DFT results

loss of one H atom from adsorbed HCOO to the Ir(211) surface, leaving CO$_{2}$* and H* / rev-vdW-DF2 (remark: not checked against measurements) / Δ$_{r}$E for separately adsorbed species 0.17 eV
reaction Rh(EtCp)(cod)* + O* → Rh(cod)* + cyclo[C(CH2CH3)(O)CHCHCHCH]* on Rh(111), cod: 1,5-cyclooctadiene / rev-vdW-DF2 (remark: this method puts whole depositions too far uphill) / Δ$_{r}$E for separately adsorbed species -1.09 eV
amorphous SiO2 with 4.1 OH per nm², reaction O-H* + Hf(NMe2)4 → O-Hf(NMe2)3* + HNMe2 (Hf(NMe2)4 = tetrakis(dimethylamido)hafnium) at a full inhibitor layer of butyl(dimethylamino)dimethylsilane (bound by SiMe2(nBu)(NMe2) + H* → SiC6H15* + C2H7N; 2.1 per nm²), 1.45 nm² cell / HSE06-D3(BJ)//r2SCAN+rVV10 (remark: not checked against measurements; one patch of a glass that a learned potential made; the slab has a lower form) / reaction energy from the separated reactants to the adsorbed products -0.95 eV / overall reaction energy, separated reactants to separated products -0.62 eV
loss of one H atom from adsorbed CH$_{3}$CH$_{2}$CHCH$_{2}$ to the Ru(10$\bar{1}$5) surface, leaving CH$_{3}$CHCHCH$_{2}$* and H* / optB88-vdW//rev-vdW-DF2 (remark: not checked against measurements) / Δ$_{r}$E for separately adsorbed species -0.57 eV
amorphous TiO$_{2}$ with 4.1 OH/nm², reaction O-H* + MoO2(acac)2 → O-MoO2(acac)* + Hacac (MoO2(acac)2 = bis(acetylacetonato)dioxomolybdenum), 1.46 nm² surface unit cell / r2SCAN+rVV10 (remark: not checked against measurements; one patch of a glass that a learned potential made) / reaction energy from the separated reactants to the adsorbed products -1.65 eV / overall reaction energy, separated reactants to separated products -0.73 eV / net reaction energy with reactants and products at infinite separation and the surface annealed -1.31 eV / ΔE$_{des}$ (gaseous product) 0.91 eV
clean CoSi$_{2}$(111) whose top three atomic planes are Si, Co and Si, in that order, reaction HfCl4 → HfCl3* + Cl*, 1.10 nm² surface unit cell / RPBE//r2SCAN+rVV10 (remark: not checked against measurements) / reaction energy from the separated reactants to the adsorbed products 0.29 eV
loss of one H atom from adsorbed CH$_{3}$N(C)CHCH(O)N(CH)CH$_{3}$ to the Co(0001) surface, leaving CH$_{3}$N(C)CH(O)CHN(C)CH$_{3}$* and H* / rev-vdW-DF2 (remark: not checked against measurements) / Δ$_{r}$E for separately adsorbed species -0.62 eV
loss of one O atom from adsorbed WO$_{2}$ to the W(110) surface, leaving WO* and O* / optB88-vdW//rev-vdW-DF2 (remark: this method puts whole depositions too far uphill) / Δ$_{r}$E for separately adsorbed species 0.25 eV